DFT results

## (31-1)-oriented monoclinic Hf2 N3 Ti2 surface in C2/m, outermost layer Ti, subsurface Hf₂N₃
r²SCAN results
workfunction: 2.97 eV

## (011)-oriented orthorhombic Mo5 Ta3 surface in Immm, outermost layer Mo, subsurface Mo, Ta, Mo and Ta
r²SCAN results
workfunction: 4.30 eV

## (111)-oriented cubic indium(III) nitride surface, outermost layer N, subsurface In
r²SCAN results
workfunction: 6.17 eV

## (110)-oriented tetragonal Al8 Cr4 La1 surface in I4/mmm, outermost layer 2 Cr, subsurface 2 Al
r²SCAN results
workfunction: 4.04 eV

## (10-11)-oriented hexagonal Cu2 La1 Mg1 surface in P6₃/mmc, outermost layer Mg, subsurface La
r²SCAN results
workfunction: 2.92 eV

## (112)-oriented tetragonal pentaniobium trisilicide surface in I4/mcm, outermost layer 2 Nb, subsurface Nb
r²SCAN results
workfunction: 3.44 eV

## (011)-oriented orthorhombic Ag1 Ca2 Pt2 surface in Immm, outermost layer Ag, subsurface Pt
r²SCAN results
workfunction: 4.01 eV

## (0001)-oriented rhombohedral Au2 Ba3 surface in R-3, outermost layer 3 Ba, subsurface 3 Au
r²SCAN results
workfunction: 2.41 eV

## (001)-oriented monoclinic La3 O10 Os2 surface in C2/m, outermost layer O, subsurface La
r²SCAN results
workfunction: 3.66 eV

## Co2VAl in Fm-3m, (100) surface, ending in 2 Co over VAl
r²SCAN results
workfunction: 4.19 eV

## (011)-oriented orthorhombic P7 Pd9 Zr5 surface in Amm2, outermost layer Zr (out of ZrPdP), subsurface Pd
r²SCAN results
workfunction: 3.93 eV

## (0001)-oriented rhombohedral C2 Hf3 N2 Nb1 surface in R-3m, outermost layer N, subsurface Hf
r²SCAN results
workfunction: 7.77 eV